Computed values

Task: estimate the r2SCAN result for Zn substituting for Li in LiBaSb [P63/mmc] (1 in 8).
Answer: unit-cell parameter a 4.878 Å, average nearest-neighbor distance at the 3-coordinate dopant site 2.792 Å and relative variation of the volume per atom -0.697 %

Task: estimate the HSE06 result for Br_I (5-fold site) in CsCaI3 [Cmcm, no. 63] (1/18 substitution).
Answer: unit-cell parameter a 4.663 Å, unit-cell edge length b 16.07 Å, cell parameter along the c axis 12.05 Å, average nearest-neighbor distance at the 2-coordinate dopant site 2.946 Å and relative variation of the volume per atom -0.952 %

Q: What does r2SCAN give for Mo2Sb3 [C2/m, no. 12]?
A: The unit-cell parameter a is 14.53 Å, the unit-cell edge length b is 3.414 Å and the cell parameter along the c axis is 10.45 Å.

Q: What does r2SCAN give for Cd_Zr in rock salt ZrC (Cd doping level: 12.5%)?
A: The unit-cell parameter a is 4.728 Å, the average nearest-neighbor distance at the 6-coordinate dopant site is 2.448 Å and the relative variation of the volume per atom is 1.043 %.

Task: estimate the r2SCAN+D3(BJ) result for P_S (site 2 of 3) in TaSnS3Se [P3m1, no. 156] (1/12 substitution).
Answer: unit-cell parameter a 3.551 Å, cell parameter along the c axis 11.85 Å, average nearest-neighbor distance at the 3-coordinate dopant site 2.530 Å and relative variation of the volume per atom -1.026 %

Q: What does HSE06 give for Ta_V in NaVO2F2 [P2_1, no. 4] (1/4 substitution)?
A: The unit-cell parameter a is 6.520 Å, the unit-cell edge length b is 3.581 Å, the cell parameter along the c axis is 7.266 Å, the average nearest-neighbor distance at the 5-coordinate dopant site is 1.923 Å and the relative variation of the volume per atom is 3.026 %.

Q: What does r2SCAN give for Ta2CoSi2 [C2/m]?
A: The unit-cell parameter a is 9.606 Å, the unit-cell edge length b is 3.659 Å, the cell parameter along the c axis is 9.023 Å, the crystal density is 11.40 g/cm³, the mean NN distance is 2.366 Å and the β (conventional cell) is 118.8 degrees.

Q: What does r2SCAN give for Zn3S2Se [P3m1, no. 156]?
A: The unit-cell parameter a is 3.874 Å, the cell parameter along the c axis is 9.496 Å, the crystal density is 4.564 g/cm³, the mean NN distance is 2.349 Å and the closest atom–atom distance is 2.328 Å.

Task: estimate the r2SCAN result for CsHPtF6 [C2].
Answer: unit-cell parameter a 8.022 Å, unit-cell edge length b 8.539 Å and cell parameter along the c axis 4.818 Å

Task: estimate the PBEsol result for Hf_U in UAgCu4 [F-43m, no. 216] (1/4 substitution) (remark: not the ground state).
Answer: unit-cell parameter a 6.989 Å, average nearest-neighbor distance at the 16-coordinate dopant site 2.897 Å and relative variation of the volume per atom -1.880 %

Q: What does r2SCAN give for Ag2HgSnSe2Te2 [Fmm2]?
A: The unit-cell parameter a is 8.758 Å, the unit-cell edge length b is 9.001 Å and the cell parameter along the c axis is 12.60 Å.

Task: estimate the r2SCAN result for Mn substituting for Ti (site 3 of 3) in Ti4VO8 [C2/m] (1 in 8) (remark: doubtful: the run may have ended in a false, metastable or unconverged electronic or spin state).
Answer: unit-cell parameter a 9.936 Å, unit-cell edge length b 5.847 Å, cell parameter along the c axis 5.744 Å, average nearest-neighbor distance at the 6-coordinate dopant site 1.944 Å and relative variation of the volume per atom -1.216 %

Q: What does r2SCAN give for Sn_Bi in NaBi2 [Fd-3m, no. 227] (1/16 substitution)?
A: The unit-cell parameter a is 9.315 Å, the average nearest-neighbor distance at the 6-coordinate dopant site is 3.229 Å and the relative variation of the volume per atom is -0.572 %.

Task: estimate the r2SCAN result for Mo substituting for Au in purple plague (AuAl2) [Fm-3m] (6.25% Mo).
Answer: unit-cell parameter a 6.016 Å, average nearest-neighbor distance at the 8-coordinate dopant site 2.577 Å and relative variation of the volume per atom 0.560 %

Q: What does HSE06 give for F_N in pyrite-type GeN2 (F doping level: 3.12%)?
A: The unit-cell parameter a is 4.673 Å, the average distance from the impurity site to its closest neighbour is 2.041 Å and the relative variation of the volume per atom is 1.002 %.

Task: estimate the r2SCAN result for Mn_Fe in FePS [P2_1/c, no. 14] (1/12 substitution).
Answer: unit-cell parameter a 5.512 Å, unit-cell edge length b 5.505 Å, cell parameter along the c axis 5.556 Å, average nearest-neighbor distance at the 6-coordinate dopant site 2.270 Å and relative variation of the volume per atom 0.742 %

Task: estimate the PBEsol result for Rb_Ba in BaEu2NiO5 [Immm, no. 71] (1/4 substitution).
Answer: unit-cell parameter a 3.803 Å, unit-cell edge length b 5.795 Å, cell parameter along the c axis 11.09 Å, average nearest-neighbor distance at the 10-coordinate dopant site 2.944 Å and relative variation of the volume per atom -0.313 %

Task: estimate the r2SCAN result for F_C (9-fold site) in TiCrC [P-62m, no. 189] (1/9 substitution).
Answer: unit-cell parameter a 5.955 Å, cell parameter along the c axis 3.026 Å, average nearest-neighbor distance at the 9-coordinate dopant site 2.434 Å and relative variation of the volume per atom 1.613 %

Q: What does r2SCAN give for Cd2Zn2S3Te [R3m, no. 160]?
A: The unit-cell parameter a is 4.075 Å, the cell parameter along the c axis is 40.85 Å, the crystal density is 4.912 g/cm³, the mean NN distance is 2.441 Å and the closest atom–atom distance is 2.321 Å.

Task: estimate the r2SCAN result for Hf6InSb [Pm-3, no. 200].
Answer: unit-cell parameter a 5.558 Å

Task: estimate the r2SCAN result for Hf2PtAu [P2_1/m, no. 11].
Answer: unit-cell parameter a 5.505 Å, unit-cell edge length b 4.319 Å, cell parameter along the c axis 6.883 Å, crystal density 16.12 g/cm³, mean NN distance 2.763 Å and β (conventional cell) 109.4 degrees

Task: estimate the r2SCAN result for RuCu3Al6 [P3m1, no. 156].
Answer: unit-cell parameter a 4.124 Å and cell parameter along the c axis 10.07 Å

Q: What does r2SCAN give for Li2TlMnBr6 [P-1, no. 2]?
A: The unit-cell parameter a is 6.583 Å, the unit-cell edge length b is 6.635 Å, the cell parameter along the c axis is 8.460 Å, the crystal density is 4.172 g/cm³, the mean NN distance is 2.605 Å and the closest atom–atom distance is 2.478 Å.

Q: What does r2SCAN+rVV10 give for CoTeI [P2_1/m, no. 11]?
A: The unit-cell parameter a is 6.287 Å, the unit-cell edge length b is 3.742 Å, the cell parameter along the c axis is 6.657 Å, the crystal density is 6.649 g/cm³, the mean NN distance is 2.556 Å and the β (conventional cell) is 91.54 degrees.